First-principles data

Calculations on a Ge dangling bond (backed by two Si and one Ge) with N in place of the Ge near the interface of SiO2 on relaxed Si0.75Ge0.25(001) (distance from interface 1 into the Si0.75Ge0.25: 0.9 Å) with HSE (remark: one site in one model; this method missed its lab check) yield an A_iso(73Ge) of the atom with the highest spin population, q = -1 of -280.6 MHz. With HSE, we obtain for H interstitial near the Ge(001) interface with GeO2 (7.7 Å on the Ge side of interface 2, coordinated by 2 Ge at charge +1 and by 1 Ge at charge -1) (remark: one site in one model; this method missed its lab check) an A_iso(73Ge) of the atom with the highest spin population, q = 0 of -99.7 MHz. Calculations on H interstitial near the Ge(001) interface with Al2O3 (2.2 Å into the amorphous Al2O3 from interface 2, the lower (001) face of Ge against Al2O3, bonded to 1 O at charge +1, bonded to 1 O at charge -1) with HSE (remark: one site in one model; the H stays a proton, with its electrons on the stack's own atoms; this method missed its lab check) yield an A_iso(73Ge) of the atom with the highest spin population, q = 0 of -259.6 MHz.